Calculated properties

non-crystalline Ga-Zn oxide of metal composition Ga:Zn = 2:1, Ga atom (bonded to 4 O; 3.78 Å from the defect) at an O vacancy (charge +2; the missing O was bonded to 2 Ga and 1 Zn; nearest metals Ga at 2.1 Å, Zn at 2.1 Å, Ga at 2.5 Å, Zn at 2.8 Å and Ga at 3.1 Å) by HSE06 on r2SCAN geometries (remark: such values missed their lab check; a learned potential made the glass; includes a lasting rearrangement of the glass) -> ⁷¹Ga QCC (C_Q) 10.2 MHz